At the r²SCAN level, a neutral Te vacancy defect (Vac_Te) (site 1 of 2) in Y6SbTe3S2 (C2/m, No. 12) (36-atom host supercell) shows a mean outward shift of the defect site's first shell of neighbours of -0.026 Å and a largest shift of a host atom of 0.048 Å.
At the HSE06 level, O-site Se (Se_O) (next to 2 Al and 1 Ti) in Al4TiGeO10 (Amm2, No. 38) (1/30 substitution) shows a lattice constant a of 9.981 Å, a lattice constant b of 3.464 Å, a lattice constant c of 9.681 Å, a mean distance from the doped site to its 3 nearest neighbours of 2.358 Å and a change in volume per atom of 4.865 %.
According to PBEsol, the Cs2CuBrCl6 (100) surface (I4/mmm, No. 139) (11.2 Å thick) has an ionization energy of 6.53 eV.
At the r²SCAN-L level, W on a lattice site (W_Ag) in metallic silver (Ag) (Fm-3m, No. 225) (1/27 substitution) (remark: doubtful) shows a density of states within about 0.4 eV of the Fermi level of 0.455 states/eV per atom.
At the r²SCAN level, Hf4PtAu7Al4 (Imm2) (middle pair) shows a density of states within about 0.4 eV of the Fermi level of 0.272 states/eV per atom.
According to HSE06, the Sc2Rh4Pt2B (101) surface (I4/mmm, No. 139) (4.6 Å thick) has a work function of 4.68 eV.
At the PBEsol level, Ag-site Pb (Pb_Ag) (4-fold site) in Ba2PdAg3Sb4 (P-4m2, No. 115) (1/12 substitution) shows a substitution energy of 0.86 eV.
According to HSE06, NbWMo3 (I4mm, No. 107) has a density of states within about 0.2 eV of the Fermi level of 0.308 states/eV per atom.
According to PBEsol, the Mn2Pt6Ni (001) surface (Fmmm, No. 69) (11.6 Å thick) (remark: not the ground state) has a mean distance to the nearest neighbour of 2.593 Å, a distance between the film's outermost nuclei of 9.616 Å and a shortest distance between two atoms of 2.556 Å.
According to HSE06, HfZr3NbN5 (I4mm, No. 107) (remark: doubtful) has a density of states within about 0.2 eV of the Fermi level of 0.291 states/eV per atom.
At the r²SCAN level, RbMnSe2 (I-4m2, No. 119) shows a density of states within about 0.2 eV of the Fermi level of 0.429 states/eV per atom, a mean Fermi velocity of 3.296 10⁵ m/s, a spin polarisation near the Fermi level of 100 % and a largest spin moment on one atom of 4.074 μB.
At the r²SCAN level, RaCa2Sb2 (P-3m1) shows a volume of 40.6 Å³/atom.
According to HSE06, the MgPb4Se5 (100) surface (C2/m, No. 12) (6.1 Å thick) has an electron affinity of 3.29 eV.
According to r²SCAN+D3(BJ), a neutral S vacancy defect (Vac_S) in Zr3SSe5 (P3m1, No. 156) (36-atom host supercell) (remark: doubtful: the moment doesn't fit the electron count, so bands are partly filled on this k-mesh) has a theoretical gap between filled and empty levels of 0.000 eV.
According to MACE-MPA-0 (machine-learned potential), neutral antisite Ag on the Cu sublattice (Ag_Cu) in Sc4Pt2AgCu (R-3m, No. 166) (pure-element reservoirs, 32-atom supercell) has a defect formation energy of 0.08 eV.
According to HSE06, a neutral S self-interstitial (S_i) in W3MoS6Se2 (P-6m2, No. 187) (36-atom host supercell) has a theoretical widest gap near the Fermi level of 0.340 eV and a theoretical gap between filled and empty levels of 0.340 eV.
At the PET-OMat-S (machine-learned potential) level, Se-site As (As_Se) (site 2 of 2) in Pb3SSeTe (P3m1, No. 156) (1/6 substitution) shows a substitution energy of 1.32 eV.
At the HSE06 level, the (010) surface of In3SbS6 (P21/m) (5.8 Å film) (remark: doubtful: it includes the strain energy of another functional's geometry) shows a surface energy of 0.55 J/m2.
At the r²SCAN level, the Ag3Cd2BiO6 (010) surface (C2/m, No. 12) (10.1 Å thick) shows a surface energy of 0.63 J/m2.
At the HSE06 level, a neutral C vacancy defect (Vac_C) (site 1 of 2) in Zr5C4N (C2/m, No. 12) (pure-element reservoirs, 30-atom supercell) (remark: doubtful: it includes the strain energy of another functional's geometry) shows a defect formation energy of 1.57 eV.
At the r²SCAN level, LaSnBi2 (P4/mmm) shows a lattice constant a of 5.045 Å and a lattice constant c of 4.760 Å.
According to PBEsol, the YNiAl3 (010) surface (Pnma, No. 62) (4.0 Å thick) has a theoretical band gap of 0.00 eV.
According to sX-LDA, the (010) surface of Cd2HgTe3 (Pmn21) (13.8 Å film) has an ionization energy of 5.78 eV.
At the HSE06 level, P substituting for N (site 1 of 3) in Hf3Cr2C2N3 (R3m) (1 in 12) shows a largest spin moment on one atom of 2.611 μB.